Calculated properties

compound	space group	functional	V/N [Å³/atom]
CdMgSe2	R3m, no. 160	r2SCAN	27.6